Simulation summary

Compound  Case  Functional  Remark  Mean initial-state O 1s binding energy shift of 2 atoms at 3.0 Å from the defect centre, relative to the pristine crystal [eV]  Defect-induced change in the 1s binding energy of one oxygen atom 3.1 Å from the center of the defect (initial-state model, relative to the perfect crystal) [eV]  Defect-induced change in the 1s binding energy of one oxygen atom 3.2 Å from the center of the defect (initial-state model, relative to the perfect crystal) [eV]  Defect-induced change in the 1s binding energy of one oxygen atom 3.3 Å from the center of the defect (initial-state model, relative to the perfect crystal) [eV]  Defect-induced change in the 1s binding energy of one oxygen atom 3.6 Å from the center of the defect (initial-state model, relative to the perfect crystal) [eV]  Defect-induced change in the 1s binding energy of one oxygen atom 3.8 Å from the center of the defect (initial-state model, relative to the perfect crystal) [eV]
baddeleyite-type hafnium oxide  O–Sn defect pair (O$_{\mathrm{i}}$–Sn$_{\mathrm{Hf}}$), net charge +2 e  DFT-r2SCAN  such values missed their lab check  0.31  0.57  0.45  0.36  0.63  0.50